| Formula | Symmetry | Case | Method | Result |
|---|---|---|---|---|
| LaRhGe | #194 | - | MACE-MPA-0 (machine-learned potential) | C44 25.78 GPa; polycrystalline Poisson's ratio ν (Hill average) 0.390; vL (polycrystal) 3.629 km s⁻¹; transverse acoustic velocity vT in polycrystalline form 1.542 km s⁻¹; Debye temperature from elastic constants 183.2 K |
| Zr3NbSi4C8 | #6 | substitutional P impurity at the C site (site 1 of 8), on 1 of 16 sublattice sites | DFT-r2SCAN | average DOS within approximately ±0.4 eV of the Fermi level 0.260 states/eV per atom |